Calculated properties

Cu [Fm-3m], in tension along [110], other stresses relaxed by DFT-r2SCAN -> spacing of the Cu-Cu neighbours stretched most by the load at 8.8% strain in tension 2.748 angstrom, spacing of the Cu-Cu neighbours stretched most by the load at 10% strain in tension 2.779 angstrom